Calculated properties

Calculations on BaAg4As2 in P42/mnm with r2SCAN meta-GGA yield an a-axis length of 8.307 Å and a length of lattice vector c of 4.370 Å.
With r2SCAN meta-GGA, we obtain for CaFeGe2O6(001) in C2/c (7.8 Å film) a ⟨dNN⟩ of 1.820 Å, a height difference between the highest and lowest nuclei in the film of 6.667 Å and a smallest interatomic separation of 1.702 Å.